Formula; Symmetry; Case; Functional; Remark; Result
4H-SiC; P6₃mc; substitutional Zr impurity at the Si site (Zr_Si), 4H polytype, quasi-cubic (k) Si site, neutral; r²SCAN; -; "separation between the zirconium atom and each of its 3 nearest carbon atoms 2.10 Å; harmonic zirconium–carbon stretch constant for the 3 closest carbon atoms 13.9 eV/Å²; Zr–C distance (4th nearest C atom) 2.14 Å; k_stretch(Zr–C) for the 4th nearest C 12.2 eV/Å²"
acid dissociation [NbF₄(OH)(H₂O)] ⇌ [NbOF₄(H₂O)]⁻ + H⁺ in water; -; -; ωB97M-V/SMD//B3LYP-D4 with no outer waters and a literature proton hydration energy; "this method missed its lab check; the method's mean absolute error on like measurements is 4.1 log units"; "pKa (25 °C) -7.5; standard Gibbs energy of reaction (Δ_rG°) at 25 °C -42.9 kJ/mol"